PBEsol run on Li4Na2AsSb [Pmm2, No. 25] finished: formation energy from the elements = -0.6 eV per atom
PET-MAD-S 1.6 (machine-learned potential) run on AlRbTe2 [I4/mcm, No. 140] (remark: without LO-TO splitting) finished: highest Γ-point phonon frequency = 347 cm-1
HSE06 run on HfKCsF6 [P312, No. 149] finished: calculated band gap E_g = 8.8 eV
LDA run on AgScTe2 [R3m, No. 160] finished: formation energy from the elements = -0.8 eV per atom
r2SCAN+D3(BJ) run on As4S3O [P1, No. 1], +1.5% biaxial strain in the (001) plane finished: volume = 23 Å³/atom
r2SCAN+rVV10 run on Al2Ga2Te3Se3 [Cm, No. 8] finished: hole conductivity effective mass (directional harmonic mean) = 0.560 m_e, arithmetic mean of the Voigt and Reuss shear moduli = 21.28 GPa, Young's modulus (Voigt–Reuss–Hill average) = 52.82 GPa, ν_H = 0.241
HSE06 run on CdCN2 (cadmium carbodiimide) [I-42d, No. 122], -0.75% biaxial strain in the (100) plane finished: calculated band gap E_g = 3.8 eV
r2SCAN run on A15 SnV3 [Pm-3n, No. 223] finished: formation energy from the elements = -0.1 eV per atom; vs experiment: formation enthalpy -66.9 kJ/mol (cubic, 298 K)
r2SCAN run on YBa3 [P4/mmm, No. 123] finished: ρ_calc = 3.820 g/cm3, ⟨d_NN⟩ = 4.034 angstrom, unit-cell edge length a = 4.547 angstrom, c-axis lattice parameter = 10.53 angstrom, average distance from the Y site to its 8 nearest neighbors = 3.898 angstrom
PET-MAD-S 1.6 (machine-learned potential) run on AlGa2AsN2 [P3m1, No. 156] finished: volume = 14 Å³/atom
r2SCAN run on Cu4Nb [I4/m, No. 87] finished: lowest ω_opt(Γ) (< 0 if imaginary) = 131.3 cm-1
HISS run on Hf2VMo2 [R-3m] finished: calculated band gap E_g = 0.0 eV
r2SCAN run on Ag2CaS2 [P-3m1, No. 164] finished: hole conductivity effective mass (directional harmonic mean) = 0.808 m_e
OFR2 run on Sn2ZrO6 [P-31m, No. 162] (remark: doubtful) finished: hole conductivity effective mass (directional harmonic mean) = 1.270 m_e
GW (G₀W₀@PBEsol) run on HfSc2MgO6 [R-3, No. 148] finished: calculated smallest direct gap = 7.016 eV
r2SCAN run on SnFr2Cl4 [I4/mmm, No. 139] finished: average ε_∞ = 3.590, static refractive index n(0) averaged over directions = 1.895